First-principles data

GGA-PBEsol run on orthorhombic FePdNi (Imm2), under uniaxial strain of -3% in the [010] direction, other dimensions fixed finished: average nearest-neighbor distance ⟨d_NN⟩ = 2.488 angstrom, minimum first-shell coordination distance d_min of Fe = 2.450 angstrom, distance from Fe to its farthest first-shell neighbor = 2.809 angstrom
GGA-PBEsol run on monoclinic titanium orthosilicate (P2), under uniaxial strain of +3% in the [001] direction, other dimensions fixed finished: average nearest-neighbor distance ⟨d_NN⟩ = 1.675 angstrom, minimum first-shell coordination distance d_min of O = 1.623 angstrom, distance from O to its farthest first-shell neighbor = 1.812 angstrom